Computed values

(100) LaBi3 surface (I4/mmm), film thickness 7.1 Å / r2SCAN / calculated bandgap: 0.00 eV
(11-20) Ni2CuAl2 surface (P3m1), film thickness 4.0 Å / vdW-DF2 / calculated bandgap: 0.00 eV
ordered W0.2Mo0.8Se2 (Cm), ultrathin sheet, 2-layer stack / HSE06+D3(BJ) / calculated bandgap: 1.70 eV [measured: bulk W0.2Mo0.8Se2 (alloy, P63/mmc): smallest direct gap = 1.55 eV (single crystal, 300 K, A exciton transition energy, exciton binding not added, piezoreflectance)]
ordered MoS0.5Te1.5 (Pm) / r2SCAN-L / calculated bandgap: 0.00 eV
(100) MgSc2Au2 surface (P4/mbm), film thickness 15.3 Å / HSE06 / calculated bandgap: 0.00 eV
Mo3InS3 (P63/m), (0001) surface, 11.1 Å film / LDA / calculated bandgap: 0.00 eV
(010) Ca2HfPbO6 surface (P21/c), film thickness 8.7 Å / HSE06 / calculated bandgap: 3.16 eV
HfCo4Ge6 (I-42m) / HSE03 / calculated bandgap: 0.00 eV
La2FeGe4 (Amm2) / HSE06 / calculated bandgap: 0.00 eV
(010) ZrGa2 surface (Cmmm), film thickness 6.4 Å / PBEsol / calculated bandgap: 0.00 eV
Mg4RhNi (I422) / HSE06 / calculated bandgap: 0.00 eV
MoPt2 (Immm) / HSEsol+SOC / calculated bandgap: 0.00 eV
(100) In3Sn surface (I4/mmm), film thickness 9.4 Å / HISS / calculated bandgap: 0.00 eV
OsOCl2 (Immm), sheet, 2 layers / BEEF-vdW / calculated bandgap: 0.00 eV
TaMoTe4 (Pmn21) / r2SCAN+SOC / calculated bandgap: 0.00 eV
SbS2 (C2/m) / DSH / calculated bandgap: 1.80 eV
(110) Zr4NiZn3 surface (P4/mmm), film thickness 9.2 Å / HISS / calculated bandgap: 0.00 eV
RuNi3Ge2 (Pmc21) / optB88-vdW / calculated bandgap: 0.00 eV
NiPt3Si4Ge4 (P4/mmm) / r2SCAN / calculated bandgap: 0.00 eV
Ta8Au (I4/mmm) / PBEsol / calculated bandgap: 0.00 eV
(0001) MnIr2Al4 surface (R-3m), film thickness 6.7 Å / HSE06 / calculated bandgap: 0.00 eV
Sc3Ir2Cu (Cmmm) / HSE06 / calculated bandgap: 0.00 eV
RbCdBiCl6 (P312) / DD-r2SCANH / calculated bandgap: 6.50 eV
(001) YSeO3F surface (P21/c), film thickness 7.0 Å / vdW-DF3-opt2 / calculated bandgap: 4.57 eV